[transition-state theory on r2SCAN+rVV10 (no better than guessing on published processes)] Si0.5Ge0.5(100)-(2×1), with one H on each dimer atom versus amorphous Al2O3 with 7.2 OH per nm², initial uptake of SiH2Cl2 with no inhibitor, precursor at 10 Pa (remark: this method missed its lab check on sticking probabilities; first steps on ideal surfaces, not a film's selectivity; one patch of a glass that a learned potential made; the limits are for a further step that takes 1 s or no time; the slab has a lower form; this approach missed its lab check on selectivity; uptake on Al2O3 may be too high): log10[r_uptake(H-terminated SiGe)/r_uptake(Al₂O₃)] at 400 °C (lower bound) = -14.2, log10[r_uptake(H-terminated SiGe)/r_uptake(Al₂O₃)] at 500 °C (lower bound) = -12.7, log10[r_uptake(H-terminated SiGe)/r_uptake(Al₂O₃)] at 600 °C (lower bound) = -11.3, upper limit of log10(uptake rate on H-terminated SiGe / uptake rate on Al₂O₃) at 400 °C = -12.1, upper limit of log10(uptake rate on H-terminated SiGe / uptake rate on Al₂O₃) at 500 °C = -10.8, upper limit of log10(uptake rate on H-terminated SiGe / uptake rate on Al₂O₃) at 600 °C = -9.7